First-principles data

Within DFT-HSE06, monoclinic elemental silicon(010) (space group C2/m) (7.7 Å film, hydrogen-capped) is found to have an ionization potential of 5.80 eV. Hf4TeS3H4Br4 (space group R3m) was studied in r2SCAN+rVV10, where its calculated band gap equals 2.22 eV. Within DFT-HSE06, rhombohedral zinc metasilicate (space group R3c) is found to have a mass density of 5.608 g/cm^3, an avg. NN distance rNN of 1.817 Å, a cell parameter a of 4.847 Å, a c of 12.35 Å and a mean Si–neighbor distance (6 nearest neighbors) of 1.801 Å. As measured, ZnSiO3 (ilmenite, R-3) has a density of 5.253 g/cm³ (X-ray density, powder X-ray diffraction). Within DFT-r2SCAN, alpha-dititanium trioxide(11-20) (10.1 Å film) is found to have a surface energy of 1.45 J/m². rhombohedral Ag3AsK3Sb (space group R3m) was studied in DFT-PBEsol, where its ΘD (elastic) equals 168.0 K. Within HLE17, the (001) surface of PtS2 (space group Fd-3m) (12.5 Å film) is found to have an ionization potential of 7.01 eV. Within DFT-r2SCAN, Ca-site Sc (Sc_Ca) in hexagonal Ca2Sb3Sr3 (space group P6_3/mcm) (1 in 8) is found to have a DOS near EF (about ±0.4 eV) of 0.408 states/eV per atom. Within MS1, orthorhombic AlGe3Ni2 (space group C222_1) is found to have a DOS near EF (about ±0.4 eV) of 0.267 states/eV per atom. The (010) surface of Pt5Al (space group Cmmm) (11.7 Å film) was studied in DFT-PBEsol, where its work function Φ equals 5.53 eV. Within DFT-HSE06, a neutral Ca vacancy (V_Ca) in tetragonal Ca2Ga7Zn (space group P-4m2) (30-atom cell) is found to have a DOS near EF (about ±0.4 eV) of 0.231 states/eV per atom. A (11-20) film of NiSn (about 14 Å thick, with Al for the outermost Sn) was studied in DFT-PBEsol (remark: doubtful), where its DOS near EF (about ±0.2 eV) equals 0.466 states/eV per atom. Neutral H at an interstitial site (H_i) in cubic GaTi3 (space group Pm-3n) (32-atom cell) was studied in vdW-DF3-opt2, where its DOS near EF (about ±0.4 eV) equals 1.305 states/eV per atom.